DFT results

We ran HISS on H at an interstitial site in amorphous In-Zn oxide (In:Zn = 1:2 at. ratio) (E_F = E_CBM, μ = ½E(H2)) (remark: a learned potential made the glass; the activation energy is too high, to judge by measurements) and found that its σ(E_f,min + E_m,LR) over samples, q = +1 is 0.15 eV.